Computed values

r2SCAN+D3(BJ) run on 1T-HfSe2 [P-3m1] finished: volume per atom = 25.1 Å^3/atom
PBEsol run on NiCo2TiO6 [R3] finished: softest optical mode frequency at q = 0 (negative if unstable) = 219.5 cm⁻¹